Calculated properties

At the DFT (PBEsol) level, Cr6ZnGeC2 (P4/mmm) shows a formation energy from the elements of 0.04 eV per atom. According to DFT (PBE), ordered In0.5Ga0.5Te (C2/m) (remark: doubtful: it relaxed to a cell whose proportions differ from the given one's by over 8%) has a formation energy from the elements of -0.26 eV per atom. According to PET-MAD-S 1.6+D3(BJ) (machine-learned potential), Cd2SSe (P-4m2) has a lowest zone-center optical phonon frequency (negative if imaginary) of 44.55 cm^-1. At the HSE06 hybrid DFT level, rutile titania shows a theoretical minimum direct band gap of 3.461 eV. In the lab, it shows a smallest direct gap of 3.2 eV (rutile). At the DFT (PBE) level, SrAl2HfO6 (Imm2) shows an electron effective mass m* of 1.20 m_0. At the DFT (PBE) level, H4PF (P63mc) shows an electron effective mass m* of 0.55 m_0. According to PBE+D3, ordered AgGaSe1.5Te0.5 (P3m1) (lattice parameters set to In2Ga2Se3Te values) has a density of states within about 0.2 eV of the Fermi energy of 0.666 states/eV per atom. At the r2SCAN meta-GGA level, LiPtGa2 (Fm-3m) shows a density of states within about 0.2 eV of the Fermi energy of 0.220 states/eV per atom and an average vF of 11.11 10⁵ m/s.